First-principles data

clean monoclinic HfO$_2$($\bar{1}$11), ordered monolayer of the sulfonic acid C8H18O3S (R-SO3H → RSO3* + H*, R = octyl, H* on a surface anion) | rev-vdW-DF2 (remark: not checked against measurements; a small difference, which magnifies errors) | reaction energy per added molecule (on going from 2.29 to 4.58 per nm², negative if favourable): -2.0 eV
(100) face of bare copper, ordered monolayer of the phosphonic acid C6H7O3P (R-PO(OH)2 → RPO3* + H2, R = phenyl) | optB88-vdW on rev-vdW-DF2 geometries (remark: not checked against measurements; a small difference, which magnifies errors) | reaction energy per added molecule (on going from 3.94 to 4.51 per nm², negative if favourable): 0.1 eV | reaction energy per added molecule (on going from 4.51 to 5.26 per nm², negative if favourable): 3.4 eV
(0001)-oriented alpha-quartz SiO$_2$ substrate with 9.7 geminal surface hydroxyls per nm², ordered monolayer of the silanetriol C12H12O3Si (O-H* + R-Si(OH)3 → O-Si(OH)2R* + H2O, R = biphenyl-4-yl) | optB88-vdW on rev-vdW-DF2 geometries (remark: not checked against measurements; the silanes aren't cross-linked; a small difference, which magnifies errors; at one density or more, includes a rearrangement of the surface) | reaction energy per added molecule (on going from 3.25 to 4.87 per nm², negative if favourable): -0.9 eV
amorphous Al$_2$O$_3$ film surface with an areal OH density of 7.2/nm², inhibitor layer of methanesulfonic acid (bound by MeSO3H + OH* → CH3SO3* + H2O), 1.11 nm² cell | rev-vdW-DF2//r²SCAN+rVV10 (remark: r2SCAN+rVV10 missed its lab check on layers' densities and losses; one patch of a glass that a learned potential made; the slab has a lower form) | reaction energy per added molecule (from 0 to 0.9 per nm²): -1.18 eV | reaction energy per added molecule (from 0.9 to 1.8 per nm²): -1.16 eV | reaction energy per added molecule (from 1.8 to 2.7 per nm²): -0.63 eV | reaction energy per added molecule (from 2.7 to 3.6 per nm²): -0.54 eV | reaction energy per added molecule (from 3.6 to 4.5 per nm²): 0.35 eV
bare Ru(0001), ordered monolayer of the alkyne C6H10 (R-C≡CH → RCC* + ½ H2, R = butyl) | r²SCAN+rVV10 on rev-vdW-DF2 geometries (remark: not checked against measurements; a small difference, which magnifies errors) | reaction energy per added molecule (on going from 3.97 to 4.54 per nm², negative if favourable): -2.3 eV | reaction energy per added molecule (on going from 4.54 to 5.29 per nm², negative if favourable): -2.7 eV